DFT results

Formula  Symmetry  System  Method  Result
alpha-Ga2O3  R-3c  P on O's site  DD-RSH-CAM  nearest-neighbour P–O distance, charge state +7 1.51 Å; phosphorus displacement from the lattice site in the +7 charge state 2.27 Å; nearest-neighbour P–O distance, charge state +5 1.52 Å; phosphorus displacement from the lattice site in the +5 charge state 1.42 Å; nearest-neighbour P–O distance, charge state +4 1.58 Å; phosphorus displacement from the lattice site in the +4 charge state 1.41 Å
HZO (HfZrO4)  Cmmm  phosphorus atom occupying a hafnium lattice site (P(Hf))  HSE06  nearest-neighbour P–O distance, charge state +1 1.55 Å; phosphorus displacement from the lattice site in the +1 charge state 0.68 Å; nearest-neighbour P–O distance, charge state -1 1.66 Å; phosphorus displacement from the lattice site in the -1 charge state 0.56 Å